{"compound": "RbK5Si6B18", "space_group": "No. 164", "method": "HSE", "calculated bandgap energy [eV]": 3.02}
{"compound": "BaZr2O5", "space_group": "No. 65", "method": "HSE", "calculated bandgap energy [eV]": 4.33}
{"compound": "Sr2FeCrO5", "space_group": "No. 187", "method": "r²SCAN+U", "calculated bandgap energy [eV]": 1.34}
{"compound": "Li2HgS2", "space_group": "P-4m2", "method": "HSEsol", "calculated bandgap energy [eV]": 1.96}